DFT results

formula	symmetry	system	functional	DOS within ~0.2 eV of EF [states/eV per atom]
Y3C	-	(11-20) film, thickness ≈ 7 Å, La substituted for the outermost Y	HISS+SOC	0.617
BaLaAu2Sn2	P-3m1	-	vdW-DF-C09	0.563